Within DFT-PBE, In2AlNAs2 (Imm2) is found to have a formation energy of -0.1 eV/atom.
Within DFT-r2SCAN, a (110)-oriented α-tungsten monoboride surface (I41/amd) (4.4 Å thin film) is found to have a work function of 4.6 eV.
A free-standing 2D crystal of WMoTe4 (Pmma) (2-layer slab) was studied in DFT-PBE, where its electron affinity equals 3.8 eV.
Within PET-OMat-S (machine-learned potential), a (001)-oriented NaCl-type cadmium selenide surface (17.2 Å thin film) is found to have a surface energy of 0.2 J/m2.
The (010) facet of silica (SiO2) (Cc) (8.8 Å thin film) was studied in DFT-PBE, where its surface energy equals 1.7 J/m2. In the lab, SiO2 (phase not stated) shows a mean surface energy of 0.287 J/m² (surface free energy in vacuo).
Within r²SCAN+rVV10, In4AlGaN6 (Cm) is found to have a formation energy of -0.5 eV/atom.
Within DFT-PBE, the (111) surface of Ag3Pd (Pm-3m) (11.8 Å film) is found to have a surface energy of 0.8 J/m2.
Within DFT-PBEsol, N substituting for O (next to 1 Cd, 3 Mg and 2 Zn) in Mg2CdZnO4 (C2/m) (25% N) (remark: doubtful: the moment doesn't fit the electron count, so bands are partly filled on this k-mesh) is found to have a calculated widest gap near the Fermi level of 0.965 eV and a calculated gap between filled and empty levels of 0.000 eV.
Within rev-vdW-DF2, the (11-20) surface of ZnSiN2 (R-3m) (8.5 Å film) is found to have an ionization potential of 5.6 eV.
a (010)-oriented HfNbO4 surface (Pmmn) (3.6 Å thin film) was studied in DFT-r2SCAN, where its work function equals 3.3 eV.
Within DFT-PBE, a (11-20)-oriented NbMoN2 surface (P-6m2) (7.4 Å thin film) is found to have a mean distance to the nearest neighbour of 2.091 Å, a distance between the film's outermost nuclei of 5.905 Å and a shortest distance between two atoms of 2.022 Å.
Al-site In (InAl) in zincblende aluminum nitride (1 out of 27) was studied in HSE03, where its calculated widest gap near the Fermi level equals 4.175 eV and its calculated gap between filled and empty levels equals 4.175 eV. Experiment gives undoped AlN (zincblende, F-43m) a band gap of 5.4 eV (indirect).
Within PBE0, S-site Se (SeS) (next to 3 Hf) in HfSnS4 (P-3m1) (1 out of 16) is found to have a calculated widest gap near the Fermi level of 2.309 eV and a calculated gap between filled and empty levels of 2.309 eV.
Within rev-vdW-DF2, HfZrSn2S8 (Pm) is found to have an electron effective mass of 0.75 m_e.
Within DFT-PBEsol, B substituting for N (site 4 of 4) in WMo7N8 (P-6m2) (3.12% B) is found to have a density of states within about 0.4 eV of the Fermi level of 0.382 states/eV per atom.
sodium (Na) (R-3m) was studied in PW91, where its density of states within about 0.4 eV of the Fermi level equals 0.472 states/eV per atom.
Within DFT-PBE, a (10-10)-oriented film of PdAuSn2 (ca. 15 Å thick, outermost tin exchanged for indium) (remark: doubtful) is found to have a density of states within about 0.2 eV of the Fermi level of 0.383 states/eV per atom.
The (010) surface of Zn6SSe5 (Cm) (6.0 Å film) was studied in Stillinger-Weber (force field), where its surface energy equals 1.0 J/m2.
Neutral antisite Mo on the Si sublattice (MoSi) in Cr3Si-type trimolybdenum silicide (supercell size: 32 atoms) was studied in DFT-PBE, where its density of states within about 0.4 eV of the Fermi level equals 0.594 states/eV per atom.
Fe5Co3 (Im-3m) was studied in DFT (LDA), where its density of states within about 0.4 eV of the Fermi level equals 0.915 states/eV per atom, its spin polarisation near the Fermi level equals -44.94 % and its largest spin moment on one atom equals 2.536 μB.
A (100)-oriented film of Ta3B2 (ca. 9 Å thick, outermost tantalum exchanged for niobium) was studied in DFT (LDA), where its density of states within about 0.2 eV of the Fermi level equals 0.573 states/eV per atom.
Hf3N4 (I-43d) was studied in DFT-PBEsol, where its formation energy equals -1.5 eV/atom.
Within DFT-PBEsol, BeCd5 (R32) (remark: doubtful: the cell and its end members may not have kept one structure) is found to have an energy of mixing from Be and Cd in the P63/mmc structure of 225.9 meV/atom.
Within DFT-PBE, a (11-20)-oriented Pb2SnS2Se surface (P3m1) (6.4 Å thin film) is found to have a surface energy of 0.4 J/m2.